DFT results

According to HSE, a (11-20) slab of RbCoBiCl6 [#149] (13.4 Å film) has a largest spin moment on one atom of 2.724 μB.
According to GGA-PBEsol, the (001) surface of BaPtGa [P213] (6.8 Å film) has a surface energy of 0.8 J/m².